Calculated properties

crystal  system  theory  remark  result
Nb in place of one Ni atom 1.6 Å below the Ni/Si-terminated NiSi(010) surface  axes b < a < c  rev-vdW-DF2  metastable, as a structure with a displaced host atom lies lower  Nb height above the topmost atoms of the clean surface -1.09 Å; Nb displacement from the ideal lattice site 0.66 Å; shortest d(Nb–Si) 2.52 Å; shortest d(Nb–Ni) 2.61 Å; QTAIM charge of Nb 0.85 e; maximum host-atom displacement 0.90 Å
Nb in place of one Rh atom 0.8 Å below the Si-terminated MnP-type RhSi(011) surface  axes b < a < c  rev-vdW-DF2  -  Nb height above the topmost atoms of the clean surface -0.50 Å; Nb displacement from the ideal lattice site 0.32 Å; shortest d(Nb–Si) 2.50 Å; shortest d(Nb–Rh) 2.69 Å; QTAIM charge of Nb 0.99 e; maximum host-atom displacement 0.30 Å
Nb in place of one Si atom in the top plane of the Si-terminated PtSi(011) surface  axes b < a < c  rev-vdW-DF2  magnetic, but relaxed without spin  Nb height above the topmost atoms of the clean surface 0.19 Å; Nb displacement from the ideal lattice site 0.25 Å; shortest d(Nb–Pt) 2.61 Å; shortest d(Nb–Si) 2.76 Å; QTAIM charge of Nb 1.15 e; maximum host-atom displacement 0.08 Å